Simulation summary

We ran DFT (r2SCAN) on Ce3EuErN5 in P21/m and found that its crystal density is 8.47 g/cc, its signed distance to the hull of all other phases (positive above) is 24 meV/atom and its total density of states (TDOS) at EF is 0.88 per eV per atom.
We ran r²SCAN+rVV10 on Mg2NiP2 in Immm and found that its crystal density is 3.42 g/cc, its signed distance to the hull of all other phases (positive above) is 86 meV/atom, its E_coh is 3.76 eV per atom and its total density of states (TDOS) at EF is 0.17 per eV per atom.
We ran r²SCAN+rVV10 on Pt₂Ir₃P₂ in Cmcm, #63 and found that its crystal density is 16.64 g/cc, its E_coh is 6.30 eV per atom and its total density of states (TDOS) at EF is 0.449 per eV per atom.
We ran DFT (r2SCAN) on Cu2RhO2F in P-3m1 and found that its crystal density is 6.73 g/cc, its signed distance to the hull of all other phases (positive above) is 182 meV/atom and its E_coh is 4.11 eV per atom.
When In₂NiSb₃ in C2/c, #15 is calculated with DFT (r2SCAN), the crystal density is 7.27 g/cc, the signed distance to the hull of all other phases (positive above) is 127 meV/atom, the E_coh is 2.97 eV per atom and the total density of states (TDOS) at EF is 0.10 per eV per atom.
We ran r²SCAN+rVV10 on CuLaSiTe₄ in P1̄, #2 (no spin) and found that its crystal density is 5.61 g/cc, its E_coh is 3.96 eV per atom and its total density of states (TDOS) at EF is 0.377 per eV per atom.
When Fe4GeO8 in P-6m2 is calculated with r²SCAN+U, the crystal density is 2.84 g/cc and the signed distance to the hull of all other phases (positive above) is 234 meV/atom.
We ran DFT (r2SCAN) on Ba3YWAs5 in P21/c and found that its crystal density is 5.42 g/cc, its signed distance to the hull of all other phases (positive above) is 114 meV/atom and its E_coh is 4.35 eV per atom.
When Cu3VS3 in R3c is calculated with r²SCAN+rVV10, the crystal density is 4.86 g/cc, the signed distance to the hull of all other phases (positive above) is 93 meV/atom, the E_coh is 4.37 eV per atom and the total density of states (TDOS) at EF is 0.29 per eV per atom.
We ran r²SCAN+U on VFe₂O₅ in C2/c, #15 and found that its crystal density is 4.10 g/cc.
We ran DFT (r2SCAN) on ScZnN in Pmma, #51 and found that its crystal density is 5.60 g/cc, its signed distance to the hull of all other phases (positive above) is 21 meV/atom, its E_coh is 4.86 eV per atom and its total density of states (TDOS) at EF is 0.08 per eV per atom.
When In₄NiC₂ in P3̄, #147 (no spin) is calculated with DFT (r2SCAN), the crystal density is 6.70 g/cc, the E_coh is 4.25 eV per atom and the total density of states (TDOS) at EF is 0.314 per eV per atom.
When SrTiO2(TeO3) in P-1 is calculated with DFT (r2SCAN), the crystal density is 4.34 g/cc, the signed distance to the hull of all other phases (positive above) is 16 meV/atom and the E_coh is 5.43 eV per atom.
When RuTi₂O in C2/m, #12 is calculated with DFT (r2SCAN), the crystal density is 6.98 g/cc, the signed distance to the hull of all other phases (positive above) is 76 meV/atom, the E_coh is 6.37 eV per atom and the total density of states (TDOS) at EF is 0.26 per eV per atom.
We ran DFT (r2SCAN) on BaCoN in P63/mmc and found that its crystal density is 5.46 g/cc, its E_coh is 4.23 eV per atom and its total density of states (TDOS) at EF is 0.13 per eV per atom.
We ran DFT (r2SCAN) on BeLi₂Cl₄ in Fddd, #70 and found that its crystal density is 1.87 g/cc, its signed distance to the hull of all other phases (positive above) is 34 meV/atom and its E_coh is 3.60 eV per atom.
We ran r²SCAN+U+rVV10 on TiSbO₂ in Pmc2₁, #26 and found that its crystal density is 5.48 g/cc, its signed distance to the hull of all other phases (positive above) is 54 meV/atom and its total density of states (TDOS) at EF is 0.23 per eV per atom.
When Sc₂ZnS₄ in Pnma, #62 is calculated with DFT (r2SCAN), the crystal density is 3.25 g/cc, the signed distance to the hull of all other phases (positive above) is 29 meV/atom and the E_coh is 4.86 eV per atom.
When VCr₅O₁₀ in P1, #1 is calculated with r²SCAN+U, the crystal density is 4.91 g/cc, the signed distance to the hull of all other phases (positive above) is 51 meV/atom and the total density of states (TDOS) at EF is 0.19 per eV per atom.
We ran DFT (r2SCAN) on TiGeO4 in Cmcm and found that its crystal density is 4.40 g/cc, its signed distance to the hull of all other phases (positive above) is 137 meV/atom and its E_coh is 5.76 eV per atom.
When Ni₅B₃ in P1̄, #2 is calculated with DFT (r2SCAN), the crystal density is 8.04 g/cc, the signed distance to the hull of all other phases (positive above) is 1 meV/atom, the E_coh is 5.51 eV per atom and the total density of states (TDOS) at EF is 0.46 per eV per atom.
When MgLi₂O₂ in Ibca, #73 (no spin) is calculated with r²SCAN+U, the crystal density is 2.34 g/cc.
When BiLaO₂ in C2/m, #12 is calculated with r²SCAN+rVV10, the crystal density is 7.74 g/cc, the signed distance to the hull of all other phases (positive above) is 50 meV/atom, the E_coh is 5.70 eV per atom and the total density of states (TDOS) at EF is 0.03 per eV per atom.
We ran HSE06+D3 on In₂PtTe₅ in R3̄m, #166 and found that its crystal density is 8.39 g/cc.